Ir2CuZn4 (Cmmm, #65) was studied in r2SCAN, where its density of states within about 0.2 eV of the Fermi energy equals 0.231 states/eV per atom. Within HSE06, SrPdCuGe2 (I-4m2) (at 8 GPa) is found to have a density of states within about 0.2 eV of the Fermi energy of 0.334 states/eV per atom. TaWSi2As2 (P4mm, #99) was studied in WC, where its density of states within about 0.2 eV of the Fermi energy equals 0.302 states/eV per atom. ZrTaSnS6 (P3m1, #156) (at 2 GPa) was studied in LDA, where its density of states within about 0.2 eV of the Fermi energy equals 0.271 states/eV per atom. Ti3MoCN (Imm2, #44) was studied in r2SCAN+SOC, where its density of states within about 0.2 eV of the Fermi energy equals 0.453 states/eV per atom. Within r2SCAN, CdZnPb2As4 (I-4, #82) is found to have a density of states within about 0.2 eV of the Fermi energy of 0.043 states/eV per atom. Within r2SCAN, Ge3Si2C (I-4m2, #119) (-1% biaxial strain in the (001) plane) is found to have a density of states within about 0.2 eV of the Fermi energy of 0.025 states/eV per atom, an E_strain of 2.333 meV per atom and an average in-plane stress (tensile positive) of -2.021 GPa. Within WC, TaPd2 (Cmcm, #63) (-0.8% biaxial strain in the (001) plane) is found to have a density of states within about 0.2 eV of the Fermi energy of 0.517 states/eV per atom. TaV2SiC4 (P3m1, #156) (-2% biaxial strain in the (10-10) plane) was studied in r2SCAN+SOC, where its density of states within about 0.2 eV of the Fermi energy equals 0.565 states/eV per atom, its E_strain equals 11.44 meV per atom and its average in-plane stress (tensile positive) equals -7.940 GPa. Nb3Ru (P4/mmm, #123) was studied in rSCAN, where its density of states within about 0.2 eV of the Fermi energy equals 0.512 states/eV per atom and its ⟨v_F⟩ equals 5.799 10⁵ m/s. AgIn5 (P-62m, #189) was studied in PBEsol+D3(BJ), where its density of states within about 0.2 eV of the Fermi energy equals 0.418 states/eV per atom. Within LAK, HfRu2Sb2 (I4/mmm, #139) is found to have a density of states within about 0.2 eV of the Fermi energy of 0.424 states/eV per atom. Within OFR2, VSnS2Se2 (P-3m1, #164) (+2% biaxial strain in the (0001) plane) is found to have a density of states within about 0.2 eV of the Fermi energy of 0.428 states/eV per atom, a spin polarisation of the electronic states near the Fermi level of 76.99 % and a max. atomic spin moment m_s of 1.377 μB. LaCuZnGa2 (I-4m2, #119) was studied in HSE06, where its density of states within about 0.2 eV of the Fermi energy equals 0.326 states/eV per atom, its Voigt–Reuss–Hill shear modulus equals 52.56 GPa, its VRH-averaged elastic modulus E equals 129.3 GPa, its elastic stiffness constant C11 equals 161.5 GPa, its elastic stiffness constant C12 equals 26.62 GPa and its elastic stiffness constant C13 equals 54.51 GPa. Sr2Zn4InGaGe2 (Amm2, #38) (on the lattice of Sr2Zn4AlGaGe2) was studied in r2SCAN+SOC, where its density of states within about 0.2 eV of the Fermi energy equals 0.224 states/eV per atom. Within PBEsol, CoNiGeSi (Pmc2_1, #26) (on the lattice of PdNiGeSi) is found to have a density of states within about 0.2 eV of the Fermi energy of 0.413 states/eV per atom. Nb2HfC3 (Immm, #71) was studied in HSE06, where its density of states within about 0.2 eV of the Fermi energy equals 0.250 states/eV per atom. Within LDA, Ag5Y (P4/mmm, #123) is found to have a density of states within about 0.2 eV of the Fermi energy of 0.395 states/eV per atom. Within LDA, NbVC (P2_1/m, #11) is found to have a density of states within about 0.2 eV of the Fermi energy of 0.618 states/eV per atom. Ni2B (P63/mmc) (on the lattice of Pt2B) was studied in AM05, where its density of states within about 0.2 eV of the Fermi energy equals 0.769 states/eV per atom. Within LDA, CoIrGe2 (Pmn2_1, #31) (+1% uniaxial strain along [010]) is found to have a density of states within about 0.2 eV of the Fermi energy of 0.745 states/eV per atom. Within rVV10, CV2 (P-3m1, #164) (-2.4% uniaxial strain along [11-20]) is found to have a density of states within about 0.2 eV of the Fermi energy of 0.500 states/eV per atom, an E_strain of 7.364 meV per atom and a uniaxial normal stress (compression negative) of -8.760 GPa. Mg3Ag2In (P4/mmm, #123) was studied in r2SCAN, where its density of states within about 0.2 eV of the Fermi energy equals 0.256 states/eV per atom. Ga5AsSb4 (I-4m2, #119) (on the lattice of In5AsSb4) was studied in TASK, where its density of states within about 0.2 eV of the Fermi energy equals 0.029 states/eV per atom. Y3Sb2Te (P-3m1, #164) was studied in WC, where its density of states within about 0.2 eV of the Fermi energy equals 0.311 states/eV per atom. Cr2CSn (P63/mmc) (on the lattice of V2CSn) was studied in PBEsol, where its density of states within about 0.2 eV of the Fermi energy equals 0.801 states/eV per atom, its spin polarisation of the electronic states near the Fermi level equals 14.50 % and its max. atomic spin moment m_s equals 0.936 μB. Within HSE06, KSrHf2O6 (P4/mmm, #123) (on the lattice of KSrNb2O6) is found to have a density of states within about 0.2 eV of the Fermi energy of 0.426 states/eV per atom. VNiGa2 (P4/mmm) was studied in HSE06, where its density of states within about 0.2 eV of the Fermi energy equals 0.337 states/eV per atom, its ⟨v_F⟩ equals 5.327 10⁵ m/s, its Voigt–Reuss–Hill shear modulus equals 74.51 GPa, its VRH-averaged elastic modulus E equals 195.0 GPa, its elastic stiffness constant C11 equals 286.1 GPa and its elastic stiffness constant C12 equals 79.80 GPa. In3GaN3Sb (Pmm2, #25) was studied in LDA, where its density of states within about 0.2 eV of the Fermi energy equals 0.142 states/eV per atom. Within r2SCAN+rVV10, Li5AgCu4 (Cmmm, #65) (-2.25% uniaxial strain along [100], other dimensions held) is found to have a density of states within about 0.2 eV of the Fermi energy of 0.290 states/eV per atom. Within BEEF-vdW, Si3Ni2 (Immm, #71) (on the lattice of Al3Ni2) is found to have a density of states within about 0.2 eV of the Fermi energy of 0.536 states/eV per atom. Within vdW-DF-cx, Mo2Ru2CN (Pm, #6) is found to have a density of states within about 0.2 eV of the Fermi energy of 0.568 states/eV per atom.